Simulation summary

With r²SCAN+rVV10, we obtain for S [R-3] a crystal density of 2.31 g/cm3, an energy relative to the most stable decomposition products of 39 meV/atom and a cohesive energy of the solid of 3.01 eV atom⁻¹. In the lab, it shows a density of 2.14 g/cm³ (epsilon rhombohedral (S6 rings)). In the lab, S (Fddd) shows a cohesive energy of 277 kJ/mol.